Task: estimate the r²SCAN+rVV10 result for tetragonal Ga4GeSb2Se in I-42m.
Answer: mean phonon frequency (Ga) 161 cm-1, mean phonon frequency (Ge) 179 cm-1, mean phonon frequency (Sb) 134 cm-1 and mean phonon frequency (Se) 141 cm-1

Q: What does r²SCAN give for Cu2Al6O5(BO3)4 in Cm?
A: The mean phonon frequency (Cu) is 202 cm-1, the mean phonon frequency (Al) is 435 cm-1, the mean phonon frequency (B) is 919 cm-1 and the mean phonon frequency (O) is 548 cm-1.

Task: estimate the r²SCAN+rVV10 result for rhombohedral CaS8SrY4 in R3m.
Answer: mean phonon frequency (Sr) 130 cm-1, mean phonon frequency (Ca) 186 cm-1, mean phonon frequency (Y) 144 cm-1 and mean phonon frequency (S) 220 cm-1

Q: What does r²SCAN give for monoclinic GeMgN2 in Cm?
A: The mean phonon frequency (Mg) is 349 cm-1, the mean phonon frequency (Ge) is 270 cm-1 and the mean phonon frequency (N) is 576 cm-1.

Q: What does r²SCAN+rVV10 give for tetragonal Ag2HgS4Sn in I-42m?
A: The mean phonon frequency is 163 cm-1, the Debye temperature of the mean phonon frequency is 313 K, the widest phonon gap is 76 cm-1, the zero point energy is 30.3 meV/atom and the isochoric specific heat at 298 K is 0.280 J/(g K).

Task: estimate the r²SCAN result for rhombohedral Cr8Cu3Se16Zn in R3m.
Answer: mean phonon frequency (Cu) 141 cm-1, mean phonon frequency (Zn) 148 cm-1, mean phonon frequency (Cr) 211 cm-1 and mean phonon frequency (Se) 158 cm-1

Q: What does r²SCAN give for CsCl-type MgPd?
A: The mean phonon frequency (Mg) is 253 cm-1 and the mean phonon frequency (Pd) is 109 cm-1.

Q: What does r²SCAN+U give for tetragonal CaCoF6Ni in P42nm?
A: The mean phonon frequency (Ca) is 245 cm-1, the mean phonon frequency (Ni) is 227 cm-1, the mean phonon frequency (Co) is 213 cm-1 and the mean phonon frequency (F) is 281 cm-1.